Formula; Symmetry; Functional; V/N [Å³/atom]
hexagonal LuCuGe; P63/mmc; PBEsol; 17.5
orthorhombic Rb2Li4PSb; Pmm2; PBEsol+D4; 25.3